hafnium niobium titanium nitride HfNbTiN3 [P312, #149] by DFT (r2SCAN) => ΔEf -1.4 eV atom⁻¹